DFT results

formula  space group  method  result
monoclinic SnCd₅STeSe₄  Cm, No. 8  DFT (PBEsol)  density 6.917 g/cm³; mean distance to the nearest neighbour 2.763 Å; lattice constant a 17.50 Å; lattice constant b 4.042 Å; lattice constant c 8.064 Å; β of the conventional cell 103.2 °
CoRhAs2  P-3m1  DFT (r2SCAN)  density 8.780 g/cm³; mean distance to the nearest neighbour 2.429 Å; lattice constant a 3.607 Å; lattice constant c 5.231 Å; shortest distance from Rh to another atom 2.527 Å